Calculated properties

amorphous phase of In-Ga-Zn-O with 1:3:2 cation stoichiometry, H atom (neighbours Zn at 1.62 Å (which has 3 O), In at 2.17 Å (4 O); nearest O at 2.25 and 2.39 Å) at interstitial H (charge 0; as H on metal; nearest metals Zn at 1.6 Å, In at 2.2 Å, Ga at 2.5 Å, Ga at 3.1 Å and Ga at 3.2 Å); HSE06 on r2SCAN geometries (remark: a learned potential made the glass; the structure isn't a minimum in HSE06; this form is never the stable one in HSE06); net s spin on the atom (in its PAW sphere): 0.097 electrons
amorphous Ga2O3, Ga atom (neighbours O at 1.88, 1.89, 1.95, 1.98 and 2.04 Å; nearest metal Ga at 2.84 Å; 3.56 Å from the defect) at an O vacancy (charge +1; the missing O was bonded to 3 Ga; nearest metals Ga at 1.8 Å, Ga at 1.8 Å, Ga at 1.9 Å, Ga at 3.4 Å and Ga at 3.5 Å); HSE06 on r2SCAN geometries (remark: a learned potential made the glass; this form is never the stable one in HSE06); net s spin on the atom (in its PAW sphere): 0.002 electrons; net p spin on the atom (in its PAW sphere): 0.002 electrons; net d spin on the atom (in its PAW sphere): 0.001 electrons
amorphous phase of In-Ga-Zn-O with 2:1:1 cation stoichiometry, Zn atom (neighbours O at 1.96, 1.97, 2.00 and 2.04 Å; nearest metal Zn at 2.71 Å; 4.6 Å from the defect) at an O vacancy (charge +1; the missing O was bonded to 2 In and 1 Ga; nearest metals In at 1.9 Å, Ga at 2.2 Å, In at 2.2 Å, Zn at 3.8 Å and In at 3.9 Å); LAK on r2SCAN geometries (remark: a learned potential made the glass; this form is never the stable one in HSE06); net s spin on the atom (in its PAW sphere): 0.001 electrons; net p spin on the atom (in its PAW sphere): 0.002 electrons; net d spin on the atom (in its PAW sphere): 0.002 electrons
amorphous-phase InGaZnO$_4$, O atom (neighbours Ga at 1.79 Å (which has 3 O), Zn at 1.93 Å (5 O), Zn at 2.06 Å (6 O); 2.81 Å from the defect) at an O vacancy (charge +1; the missing O was bonded to 1 In, 1 Ga and 2 Zn; nearest metals Ga at 1.9 Å, Zn at 2.2 Å, Zn at 2.3 Å, In at 2.4 Å and Zn at 3.3 Å); r2SCAN (remark: a learned potential made the glass; it may ionize in a larger cell; this form is never the stable one in HSE06); net s spin on the atom (in its PAW sphere): 0.004 electrons; net p spin on the atom (in its PAW sphere): 0.043 electrons
amorphous In-Ga oxide (In:Ga = 1:1), In atom (neighbours O at 2.03, 2.07, 2.08 and 2.12 Å; nearest metal In at 3.25 Å; 2.13 Å from the defect) at an O vacancy (charge +1; the missing O was bonded to 3 In and 1 Ga; nearest metals In at 1.9 Å, In at 2.1 Å, Ga at 2.4 Å, In at 2.6 Å and In at 3.8 Å); HSE06 on r2SCAN geometries (remark: a learned potential made the glass; this form is never the stable one in HSE06); net s spin on the atom (in its PAW sphere): 0.013 electrons; net p spin on the atom (in its PAW sphere): 0.013 electrons; net d spin on the atom (in its PAW sphere): 0.010 electrons
gallium zinc oxide (amorphous, 5 Ga per 1 Zn), Ga atom (neighbours O at 1.85, 1.87, 1.88 and 1.89 Å; nearest metal Ga at 2.89 Å; 3.44 Å from the defect) at an O vacancy (charge +1; the missing O was bonded to 3 Ga; nearest metals Ga at 1.8 Å, Ga at 1.9 Å, Ga at 2.5 Å, Zn at 3.1 Å and Ga at 3.4 Å); LAK on r2SCAN geometries (remark: a learned potential made the glass; this form is never the stable one in HSE06); net s spin on the atom (in its PAW sphere): 0.005 electrons; net p spin on the atom (in its PAW sphere): 0.003 electrons; net d spin on the atom (in its PAW sphere): 0.001 electrons
amorphous phase of In-Ga-Zn-O with 1:3:6 cation stoichiometry, H atom (neighbours Zn at 1.73 Å (which has 3 O), Ga at 1.85 Å (3 O); nearest O at 2.55 and 2.77 Å) at an O vacancy holding one H (charge 0; as H on metal; the missing O was bonded to 1 Ga and 3 Zn; nearest metals Ga at 1.8 Å, Zn at 1.9 Å, Zn at 2.4 Å, Zn at 2.7 Å and Ga at 2.9 Å); r2SCAN (remark: a learned potential made the glass; it may ionize in a larger cell; this form is never the stable one in HSE06); net s spin on the atom (in its PAW sphere): 0.022 electrons
gallium zinc oxide (amorphous, 1 Ga per 1 Zn), O atom (neighbours Zn at 1.94 Å (which has 3 O), Ga at 1.95 Å (5 O), Zn at 2.01 Å (4 O), Zn at 2.14 Å (3 O); 1.97 Å from the defect) at an O vacancy holding one H (charge 0; as H on metal; the missing O was bonded to 1 Ga and 3 Zn; nearest metals Zn at 1.7 Å, Zn at 2.0 Å, Ga at 2.2 Å, Zn at 2.3 Å and Ga at 3.3 Å); LAK on r2SCAN geometries (remark: a learned potential made the glass; this form is never the stable one in HSE06); net s spin on the atom (in its PAW sphere): 0.009 electrons; net p spin on the atom (in its PAW sphere): 0.076 electrons
gallium zinc oxide (amorphous, 1 Ga per 2 Zn), O atom (neighbours Ga at 1.79 Å (which has 3 O), Zn at 1.94 Å (4 O), Zn at 1.96 Å (4 O); 3.13 Å from the defect) at an O vacancy (charge +1; the missing O was bonded to 1 Ga and 2 Zn; nearest metals Ga at 1.9 Å, Zn at 2.2 Å, Zn at 2.3 Å, Zn at 3.3 Å and Zn at 3.4 Å); r2SCAN (remark: a learned potential made the glass; this form is never the stable one in HSE06); net s spin on the atom (in its PAW sphere): 0.005 electrons; net p spin on the atom (in its PAW sphere): 0.045 electrons
gallium zinc oxide (amorphous, 1 Ga per 5 Zn), O atom (neighbours Zn at 1.83 Å (which has 3 O), Zn at 2.00 Å (4 O), Zn at 2.01 Å (4 O), Zn at 2.18 Å (4 O); 2.49 Å from the defect) at an O vacancy (charge +1; the missing O was bonded to 4 Zn; nearest metals Zn at 2.0 Å, Zn at 2.0 Å, Zn at 2.1 Å, Zn at 2.2 Å and Zn at 2.8 Å); r2SCAN (remark: a learned potential made the glass; it may ionize in a larger cell; this form is never the stable one in HSE06); net s spin on the atom (in its PAW sphere): 0.005 electrons; net p spin on the atom (in its PAW sphere): 0.026 electrons
amorphous Ga-Zn oxide (Ga:Zn = 2:1), H atom (neighbours Zn at 1.71 Å (which has 3 O), Ga at 1.84 Å (3 O); nearest O at 2.47 and 2.51 Å) at an O vacancy holding one H (charge 0; as H on metal; the missing O was bonded to 2 Ga and 2 Zn; nearest metals Ga at 1.9 Å, Zn at 2.1 Å, Ga at 2.1 Å, Zn at 3.2 Å and Ga at 3.2 Å); LAK on r2SCAN geometries (remark: a learned potential made the glass; this form is never the stable one in HSE06); net s spin on the atom (in its PAW sphere): 0.021 electrons
amorphous phase of In-Ga-Zn-O with 1:2:1 cation stoichiometry, O atom (neighbours Ga at 1.82 Å (which has 3 O), Zn at 1.89 Å (5 O), Zn at 1.93 Å (4 O); 2.41 Å from the defect) at an O vacancy (charge +1; the missing O was bonded to 1 In, 2 Ga and 1 Zn; nearest metals Ga at 1.8 Å, In at 1.9 Å, Ga at 2.1 Å, Zn at 2.5 Å and Zn at 3.5 Å); HSE06 on r2SCAN geometries (remark: a learned potential made the glass; this form is never the stable one in HSE06); net s spin on the atom (in its PAW sphere): 0.004 electrons; net p spin on the atom (in its PAW sphere): 0.050 electrons
indium zinc oxide (amorphous, 1 In per 5 Zn), O atom (neighbours Zn at 1.92 Å (which has 4 O), Zn at 1.98 Å (4 O), In at 2.06 Å (5 O); 2.48 Å from the defect) at interstitial H (charge 0; as H on metal; nearest metals Zn at 1.7 Å, Zn at 1.7 Å, Zn at 2.4 Å, Zn at 2.5 Å and Zn at 2.9 Å); r2SCAN (remark: a learned potential made the glass; the structure isn't a minimum in HSE06; this form is never the stable one in HSE06); net s spin on the atom (in its PAW sphere): 0.004 electrons; net p spin on the atom (in its PAW sphere): 0.108 electrons
indium zinc oxide (amorphous, 1 In per 1 Zn), Zn atom (neighbours O at 1.92, 1.97, 2.00 and 2.18 Å; H at 1.72 Å; nearest metal Zn at 2.95 Å; 1.72 Å from the defect) at interstitial H (charge 0; as H on metal; nearest metals Zn at 1.7 Å, Zn at 1.8 Å, In at 2.4 Å, Zn at 3.2 Å and In at 3.3 Å); HSE06 on r2SCAN geometries (remark: a learned potential made the glass; the structure isn't a minimum in HSE06; this form is never the stable one in HSE06); net s spin on the atom (in its PAW sphere): -0.011 electrons; net p spin on the atom (in its PAW sphere): 0.004 electrons; net d spin on the atom (in its PAW sphere): 0.069 electrons
amorphous In-Zn oxide (In:Zn = 1:2), O atom (neighbours Zn at 1.93 Å (which has 4 O), Zn at 1.96 Å (4 O), In at 2.05 Å (4 O); 3.01 Å from the defect) with the most spin in its sphere at an O vacancy (charge +1; the missing O was bonded to 1 In and 2 Zn; nearest metals Zn at 1.9 Å, Zn at 1.9 Å, In at 2.1 Å, Zn at 3.3 Å and Zn at 3.4 Å); HSE06 on r2SCAN geometries (remark: a learned potential made the glass; this form is never the stable one in HSE06); net s spin on the atom (in its PAW sphere): 0.007 electrons; net p spin on the atom (in its PAW sphere): 0.075 electrons
indium zinc oxide (amorphous, 2 In per 1 Zn), O atom (neighbours In at 2.10 Å (which has 6 O), Zn at 2.11 Å (5 O), In at 2.12 Å (6 O), In at 2.23 Å (4 O); 2.9 Å from the defect) at an O vacancy (charge +1; the missing O was bonded to 2 In and 1 Zn; nearest metals Zn at 2.0 Å, In at 2.0 Å, In at 2.0 Å, In at 3.6 Å and Zn at 3.6 Å); r2SCAN (remark: a learned potential made the glass; the structure isn't a minimum in HSE06; it may ionize in a larger cell; this form is never the stable one in HSE06); net s spin on the atom (in its PAW sphere): 0.008 electrons; net p spin on the atom (in its PAW sphere): 0.065 electrons